Calculated properties

* Nb5Si3 in I4/mcm, no. 140, relaxed using the r2SCAN functional: r2SCAN meta-GGA product ρλ of resistivity and mean free path (constant mean free path, along a) 18.4 ×10⁻¹⁶ Ω m², product ρλ of resistivity and mean free path (constant mean free path, along c) 16.6 ×10⁻¹⁶ Ω m², product ρλ of resistivity and mean free path (constant mean free path, from the conductivity's mean over directions) 17.8 ×10⁻¹⁶ Ω m²
* OsSi in Pm-3m, no. 221, relaxed using the r2SCAN functional: r²SCAN + spin-orbit coupling product ρλ of resistivity and mean free path (constant mean free path) 22.3 ×10⁻¹⁶ Ω m²
* cubic Laves phase LaIr2, relaxed using the r2SCAN functional: r2SCAN meta-GGA product ρλ of resistivity and mean free path (constant mean free path) 31.0 ×10⁻¹⁶ Ω m²
* orthorhombic PtSi: HSE06 hybrid DFT (remark: not checked against measurements; the lattice has imaginary phonons at 295 K in one or more functionals) product ρλ of resistivity and mean free path (constant mean free path, along a) 15.3 ×10⁻¹⁶ Ω m², product ρλ of resistivity and mean free path (constant mean free path, along b) 16.8 ×10⁻¹⁶ Ω m², product ρλ of resistivity and mean free path (constant mean free path, along c) 18.9 ×10⁻¹⁶ Ω m², product ρλ of resistivity and mean free path (constant mean free path, averaged over directions) 16.9 ×10⁻¹⁶ Ω m²
* Ta3Sn in Pm-3n, r2SCAN structure: LAK product ρλ of resistivity and mean free path (constant mean free path) 11.7 ×10⁻¹⁶ Ω m²
* CaPt2Ge2 in P4/nmm, no. 129, relaxed using the r2SCAN functional: HSE06 hybrid DFT product ρλ of resistivity and mean free path (constant mean free path, along a) 9.88 ×10⁻¹⁶ Ω m², product ρλ of resistivity and mean free path (constant mean free path, along c) 51.8 ×10⁻¹⁶ Ω m², product ρλ of resistivity and mean free path (constant mean free path, from the conductivity's mean over directions) 13.5 ×10⁻¹⁶ Ω m²
* YRu2Si2 in I4/mmm, no. 139: r2SCAN meta-GGA (remark: not checked against measurements) product ρλ of resistivity and mean free path (constant mean free path, along a) 16.2 ×10⁻¹⁶ Ω m², product ρλ of resistivity and mean free path (constant mean free path, along c) 9.95 ×10⁻¹⁶ Ω m², product ρλ of resistivity and mean free path (constant mean free path, averaged over directions) 13.4 ×10⁻¹⁶ Ω m²
* Cu3Au-type VIr3: TASK (remark: not checked against measurements) product ρλ of resistivity and mean free path (constant mean free path) 10.7 ×10⁻¹⁶ Ω m²
* BaMg2Pb2 in P4/nmm, no. 129, relaxed using the r2SCAN functional: HSE06 hybrid DFT product ρλ of resistivity and mean free path (constant mean free path, along a) 21.4 ×10⁻¹⁶ Ω m², product ρλ of resistivity and mean free path (constant mean free path, along c) 544 ×10⁻¹⁶ Ω m², product ρλ of resistivity and mean free path (constant mean free path, from the conductivity's mean over directions) 31.5 ×10⁻¹⁶ Ω m²
* BaAu2In2 in Pnma, no. 62, r2SCAN-relaxed structure, b < a < c: r2SCAN meta-GGA product ρλ of resistivity and mean free path (constant mean free path, along a) 24.0 ×10⁻¹⁶ Ω m², product ρλ of resistivity and mean free path (constant mean free path, along b) 13.6 ×10⁻¹⁶ Ω m², product ρλ of resistivity and mean free path (constant mean free path, along c) 28.9 ×10⁻¹⁶ Ω m², product ρλ of resistivity and mean free path (constant mean free path, from the conductivity's mean over directions) 20.0 ×10⁻¹⁶ Ω m²
* RbC8 in Fddd, no. 70, r2SCAN-optimized geometry with lattice parameters a < b < c: r2SCAN meta-GGA product ρλ of resistivity and mean free path (constant mean free path, along a) 15.3 ×10⁻¹⁶ Ω m², product ρλ of resistivity and mean free path (constant mean free path, along b) 15.3 ×10⁻¹⁶ Ω m², product ρλ of resistivity and mean free path (constant mean free path, along c) 181 ×10⁻¹⁶ Ω m², product ρλ of resistivity and mean free path (constant mean free path, from the conductivity's mean over directions) 22.0 ×10⁻¹⁶ Ω m²
* SrPd2Bi2 in P21/m, r2SCAN structure, axes b < a < c: r²SCAN + spin-orbit coupling (remark: without dispersion, so weakly bound layers or chains may lie too far apart) product ρλ of resistivity and mean free path (constant mean free path, from the conductivity's mean over directions) 23.3 ×10⁻¹⁶ Ω m²
* beta1-V2H, r2SCAN-relaxed structure, b < a < c: r2SCAN meta-GGA (remark: the lattice has imaginary phonons at 295 K in one or more functionals) product ρλ of resistivity and mean free path (constant mean free path, from the conductivity's mean over directions) 6.94 ×10⁻¹⁶ Ω m²
* YMgGa in P-62m, r2SCAN structure: HSE06 hybrid DFT product ρλ of resistivity and mean free path (constant mean free path, along a) 178 ×10⁻¹⁶ Ω m², product ρλ of resistivity and mean free path (constant mean free path, along c) 58.9 ×10⁻¹⁶ Ω m², product ρλ of resistivity and mean free path (constant mean free path, from the conductivity's mean over directions) 106 ×10⁻¹⁶ Ω m²
* C15 HfW2 in Fd-3m, no. 227, relaxed using the r2SCAN functional: HSE06 hybrid DFT product ρλ of resistivity and mean free path (constant mean free path) 17.6 ×10⁻¹⁶ Ω m²
* filled β-Mn-type Mo3Pt2N, relaxed using the r2SCAN functional: LAK product ρλ of resistivity and mean free path (constant mean free path) 73.0 ×10⁻¹⁶ Ω m²
* Ti2CdC in P63/mmc, no. 194, relaxed using the r2SCAN functional: r2SCAN meta-GGA product ρλ of resistivity and mean free path (constant mean free path, along a) 10.4 ×10⁻¹⁶ Ω m², product ρλ of resistivity and mean free path (constant mean free path, along c) 57.3 ×10⁻¹⁶ Ω m², product ρλ of resistivity and mean free path (constant mean free path, from the conductivity's mean over directions) 14.3 ×10⁻¹⁶ Ω m²
* BaNi2Ge2 in I4/mmm, no. 139, relaxed using the r2SCAN functional: HSE06 hybrid DFT product ρλ of resistivity and mean free path (constant mean free path, along a) 11.1 ×10⁻¹⁶ Ω m², product ρλ of resistivity and mean free path (constant mean free path, along c) 27.1 ×10⁻¹⁶ Ω m², product ρλ of resistivity and mean free path (constant mean free path, from the conductivity's mean over directions) 13.9 ×10⁻¹⁶ Ω m²
* L12 Ni3Ge, relaxed using the r2SCAN functional: r²SCAN + spin-orbit coupling product ρλ of resistivity and mean free path (constant mean free path) 25.9 ×10⁻¹⁶ Ω m²
* TaPt3 in P21/m, no. 11, r2SCAN-optimized geometry with lattice parameters a < b < c: LAK product ρλ of resistivity and mean free path (constant mean free path, from the conductivity's mean over directions) 29.1 ×10⁻¹⁶ Ω m²
* Y6Pt13Al4 in Im-3m, r2SCAN structure: HSE06 hybrid DFT product ρλ of resistivity and mean free path (constant mean free path) 31.4 ×10⁻¹⁶ Ω m²
* YPdZn in Pnma, r2SCAN structure, axes b < a < c: r²SCAN + spin-orbit coupling product ρλ of resistivity and mean free path (constant mean free path, along a) 16.1 ×10⁻¹⁶ Ω m², product ρλ of resistivity and mean free path (constant mean free path, along b) 10.2 ×10⁻¹⁶ Ω m², product ρλ of resistivity and mean free path (constant mean free path, along c) 38.8 ×10⁻¹⁶ Ω m², product ρλ of resistivity and mean free path (constant mean free path, from the conductivity's mean over directions) 16.2 ×10⁻¹⁶ Ω m²
* Y2Pt in Pnma, no. 62, r2SCAN-relaxed structure, b < a < c: HSE06 hybrid DFT product ρλ of resistivity and mean free path (constant mean free path, along a) 39.2 ×10⁻¹⁶ Ω m², product ρλ of resistivity and mean free path (constant mean free path, along b) 14.7 ×10⁻¹⁶ Ω m², product ρλ of resistivity and mean free path (constant mean free path, along c) 25.6 ×10⁻¹⁶ Ω m², product ρλ of resistivity and mean free path (constant mean free path, from the conductivity's mean over directions) 22.7 ×10⁻¹⁶ Ω m²
* LaNiPO in P4/nmm, no. 129, relaxed using the r2SCAN functional: r²SCAN + spin-orbit coupling product ρλ of resistivity and mean free path (constant mean free path, along a) 11.5 ×10⁻¹⁶ Ω m², product ρλ of resistivity and mean free path (constant mean free path, along c) 1720 ×10⁻¹⁶ Ω m², product ρλ of resistivity and mean free path (constant mean free path, from the conductivity's mean over directions) 17.2 ×10⁻¹⁶ Ω m²